{"compound": "H-passivated Si₀.₅Ge₀.₅(100)-2×1 surface with one H atom per dimer atom", "system": "band of the Si-H stretch of SiH bonded to two Ge and Si (mixed with the Si-H stretch of SiH bonded to Ge and two Si; 2 modes per cell), 1.2 nm² per periodic cell", "method": "PBEsol", "remark": "one random arrangement of the alloy", "mean length of the bonds involved in the stretch [Å]": 1.507}
{"compound": "Si substituting for Al at the coincidence interface of NiAl(110) with bcc Ta(110)", "system": "one solute atom per 0.70 nm², matched at 2:3 surface cells, rotated by 0°, Ta strained by 0.1% and 0.1%", "method": "RPBE", "remark": "not checked against measurements; an idealized interface, with no sites tried inside the Ta", "min E_seg vs. substitutional solute in bulk NiAl (E_seg < 0: segregation favored) [eV]": -0.30}
{"compound": "α-Ta", "system": "substitutional Ti dopant", "method": "RPBE", "remark": "the same calculation in PBEsol missed its lab check", "isotropic elastic dipole (positive for lattice expansion) [eV]": -1.2}
{"compound": "polar Pca2₁ phase of ZrO₂ with 3.12 cat.% Ba and compensating vacancies on 1.56% of O sites", "system": "uniform switching with polar-spacer interchange, (001) film, ε_biax = +3%, one quasirandom Zr₃₁BaO₆₃ cell", "method": "r²SCAN+rVV10", "volume per cation at the transition state [Å^3]": 35.85, "theoretical electronic band gap (at the transition state) [eV]": 3.99}